DFT results

| Compound | Case | Theory | Remark | Result |
|---|---|---|---|---|
| dimer-reconstructed Si(100)-(2×1) surface with each dimer atom capped by one F | etch step F2(g) → F (on a further Si and a further Si) + F (on its neighbour Si), with the surface's Si-Si parted (the first reaction of F2 near the Si-Si dimer bond of (*Ge)(*Si)(*SiF)SiF; Ge in place of one of the site's Si neighbours), 1.18 nm² cell | r2SCAN+rVV10 | this method missed its lab check on barriers; another bond may react more easily; no saddle was found; the barrier from the intact adsorbed state is unknown | ΔE‡ relative to the initial state 0.00 eV |
| SiO2 (amorphous, dried, strained exposed Si, 1.4 free OH/nm²) | reaction BCl3 → BCl2* + Cl* (opening one of the surface's Si-O bonds), 1.45 nm² cell | ωB97M-V//r2SCAN+rVV10 | r2SCAN+rVV10 missed its lab check on barriers; one patch of a glass that a learned potential made; the slab has a lower form | activation barrier relative to the adsorbed state 0.34 eV; TS energy relative to separated reactants -0.33 eV |